| Compound | Symmetry | Case | Functional | Remark | Surface energy [J/m²] |
|---|---|---|---|---|---|
| Fe3Co2Ni(110) slab | No. 99 | 6.9-Å-thick slab | HISS | doubtful: it includes the strain energy of another functional's geometry | 1.4 |
| Ti3Ni3GeSi2 | P-62m | (10-10) surface, 15.8 Å film | MACE-MPA-0 (machine-learned potential) | - | 2.6 |